Crystal & Space group & System & Method & Remark & Result \\
\hline
amorphous In-Ga-Zn oxide (In:Ga:Zn = 3:2:1) & - & Ga atom (bonded to 4 O; to 5 O without the defect; 2.40 Å from the defect) at an O vacancy (charge +2; the missing O was bonded to 1 In and 2 Ga; nearest metals In at 2.2 Å, Ga at 2.4 Å, Ga at 3.2 Å, In at 3.7 Å and Ga at 3.8 Å) & r2SCAN & not checked against measurements; a learned potential made the glass; without the cell's charged background, about 0.2 eV higher per unit of positive charge; with the core hole its sign may differ & initial-state Ga 1s binding-energy shift (relative to its element's mean in the defect-free film) 0.05 eV; initial-state Ga 1s binding-energy shift (relative to the same atom without the defect) 0.06 eV \\
MoSi2 & I4/mmm & bound S–vacancy pair, with the vacancy on the Si site,, S next to 5 Mo and 9 Si, including the vacancy's formation, S taken from S2 gas, removed Si referred to the pure element & RPBE on rescaled r²SCAN geometries & not checked against measurements; vacancy energies converge slowly with the cell's size in this crystal & solution energy (without zero-point energy) 1.26 eV; solution energy (with zero-point energy from r2SCAN) 1.29 eV \\
ordered Mg0.5Zn0.5O & Pmc21 & iron-on-magnesium substitution, an ordered alloy & DD-RSH-CAM & this method missed its lab check on levels & zero phonon line (hole capture at charge 0) 4.65 eV; relaxation energy (hole capture at charge 0) 1.30 eV; mean phonon energy (hole capture at charge 0) 70 meV; lower bound on the Huang Rhys factor (hole capture at charge 0) 18.6; classical barrier to nonradiative capture (hole capture at charge 0) 2.15 eV; emission peak if radiative (hole capture at charge 0) 3.35 eV \\
TiC & Fm-3m & vacancy-mediated migration of scandium, on Ti's site, paired with a vacancy of Ti & RPBE on r²SCAN geometries & the same calculation in r2SCAN missed its lab check; an upper bound; a lower path may be missing & activation energy of diffusion at a fixed vacancy concentration 5.60 eV \\
ordered Hf0.5Zr0.5O2 & Pc & pair made of a silicon-on-hafnium substitution and a native oxygen interstitial, polar orthorhombic phase, Hf and Zr in alternate (001) planes, charge -1, spin 1/2, about C1 symmetry, nucleus: Hf with 7 O at 2.04 to 2.22 Å, 3.42 Å from the atom with the most spin & PBEsol on HSE06 geometries & this charge is never the stable one & net spin on the atom (in its Voronoi cell) 0.008 electrons \\
elementary step SiH2I2* → SiH2I* + I* on δ-phase Ni2Si(100) in the b < a < c axis setting (Ni termination) with Si pre-adsorbed at 13.4 per nm² & - & 1.05 nm² cell & harmonic transition-state theory on rev-vdW-DF2 & this method missed its lab check on clean surfaces' barriers; the surface itself rearranges; the saddle is mainly another motion than the bond's breaking & log10 of the forward rate constant in s⁻¹ (200 °C) 10.0; log10 of the forward rate constant in s⁻¹ (300 °C) 10.3; log10 of the forward rate constant in s⁻¹ (400 °C) 10.6; log10 of the backward rate constant in s⁻¹ (300 °C, per site at unit coverages) -3.5; log10 of the reaction probability per collision from the gas (300 °C) -1.3 \\
monoclinic HfO2 & - & pair made of a silicon-on-hafnium substitution and a tin-on-hafnium substitution, charge +1, spin 1/2, about C1 symmetry, nucleus: Hf with 7 O at 2.02 to 2.28 Å, 2.15 Å from the atom with the most spin & PBEsol on HSE06 geometries & the isotropic part lacks core polarization & isotropic ¹⁷⁷Hf hyperfine coupling a -10.7 MHz; axial ¹⁷⁷Hf hyperfine coupling b (A∥ = a + 2b) 1.15 MHz \\
non-crystalline In–Ga–Zn oxide with [In]:[Ga]:[Zn] = 2:1:2 & - & Zn atom (bonded to 4 O; 3.70 Å from the defect) at an O vacancy holding two H (charge 0; as two H on metals; the missing O was bonded to 1 In, 1 Ga and 1 Zn; nearest metals Ga at 1.7 Å, Zn at 2.1 Å, In at 2.2 Å, Zn at 3.4 Å and Ga at 3.5 Å) & r2SCAN & not checked against measurements; a learned potential made the glass; with the core hole its sign may differ & initial-state Zn 1s binding-energy shift (relative to its element's mean in the defect-free film) 0.04 eV; initial-state Zn 1s binding-energy shift (relative to the same atom without the defect) -0.09 eV \\
O at an interstitial site in amorphous In-Ga oxide (In:Ga = 1:2 at. ratio) & - & mean over sites & DD-PBE0 + transition-state theory with r²SCAN prefactors & a learned potential made the glass; not checked against measurements; it may sooner change its charge at most sites; a lower hop is often missed & log10 of the lowest-barrier hop's rate per second (charge 0, the O-O bond passes to another pair of O, at 100 °C) -8.0; log10 of the lowest-barrier hop's rate per second (charge 0, the O-O bond passes to another pair of O, at 250 °C) -1.9; log10 of the lowest-barrier hop's rate per second (charge 0, the O-O bond passes to another pair of O, at 400 °C) 1.5 \\
2H-MoS2 & - & rhenium-on-molybdenum substitution, 2H polytype, at the measured lattice, charge +1, atom: Mo with 6 S at 2.40 Å, 3.2 Å from the defect & PBEsol ΔSCF on r²SCAN geometries & such values missed their lab check, which had only other elements & core-level Mo 3d binding-energy shift (relative to the perfect crystal) 0.46 eV \\
cubic InP & F-43m & pair made of phosphorus on the indium site and a sulfur-on-phosphorus substitution, charge +1, atom: S with 3 In at 2.52 Å and 1 P at 3.16 Å, part of the defect & PBEsol ΔSCF on r²SCAN geometries & such values missed their lab check, which had only other elements; one k-point can split like atoms by about 0.3 eV & core-level S 2p binding-energy shift (relative to S on P's site at charge +1) -0.78 eV \\
3C-SiC & - & lithium-on-carbon substitution, charge +1, 2 unpaired electrons, Li relaxed off the site, like an interstitial beside a vacancy & r2SCAN & rough, as a distortion around the defect is nearly unstable & stretching force constant between Li and Si (the 7th nearest Si among the neighbors of Li and of its starting site) 0.1 eV/Å² \\
amorphous In-Ga-Zn oxide (In:Ga:Zn = 4:2:3) & - & Ga atom (bonded to 4 O; 3.05 Å from the defect) at interstitial H (charge +1; as a hydroxyl; nearest metals In at 2.6 Å, In at 2.7 Å, In at 2.8 Å, In at 2.9 Å and Ga at 3.1 Å) & HSE06 on r²SCAN geometries & such values missed their lab check; a learned potential made the glass & quadrupole coupling C_Q of ⁷¹Ga 14.5 MHz \\
amorphous InZnO_x (In/Zn = 1/1) & - & metal atom (of those within 4 Å) whose 1s level changes most at an O vacancy (charge +2) & LAK ΔSCF on r²SCAN geometries & not checked against measurements; a learned potential made the glass; some sites include a lasting rearrangement of the glass & scatter (1σ) of the core-level Zn 2p binding-energy shift (over 17 sites where that is Zn) 0.33 eV \\
reactant complex of the gas-phase reaction Ru(C2H5)Cp(CO)2 + Si(O)(OSiH3)2 → Ru(OSi(OSiH3)2(CH2CH3))Cp(CO)2 & - & singlet; second reactant: a molecular model of a silanone, which is an Si=O; surface modeled: silica & ωB97X-D3(BJ) & - & entropy at 298 K and 1 bar relative to the separated reactants -181.2 J/(mol K); O-Si distance (additional bond between the two reactants) 2.03 Å; O-Si Mayer bond order (additional bond between the two reactants) 0.41; total Hirshfeld charge on the first reactant's atoms 0.27 e \\
gas-phase dissociative electron attachment e⁻ + SiF2(OtBu) → SiF(OtBu)⁻ + F & - & - & CCSD(T)//ωB97X-D3(BJ) & not checked against measurements & thermochemical threshold energy at 0 K 4.61 eV \\